Computed values

amorphous InGaZnO₄, O atom (bonded to 3 In; 3.41 Å from the defect) at an O vacancy holding two H (charge 0; as two H on metals; the missing O was bonded to 2 Ga and 1 Zn; nearest metals Ga at 1.9 Å, Zn at 2.1 Å, Ga at 2.5 Å, Ga at 3.1 Å and Zn at 3.4 Å); LAK on r2SCAN geometries (remark: such values missed their lab check; a learned potential made the glass); nuclear quadrupole coupling constant C_Q of ¹⁷O 4.27 MHz
amorphous SiO₂ bearing 4.1 OH groups per square nanometer, O atom (in a molecule with no bond to the surface; bonded to C; one of 2 alike) of intact adsorbed RuCpEt(CO)2, coverage 0.69 per nm²; HSE06 ΔSCF on r2SCAN+rVV10 geometries (remark: its lab check passed, but had no case like this; one small patch, and a learned potential made the glass; the surface is metastable, as it has a lower form); BE(O 1s) relative to E_vac of the surface prior to adsorption (single-line experimental calibration) 538.29 eV; O 1s chemical shift referenced to the substrate's own O 1s line 0.12 eV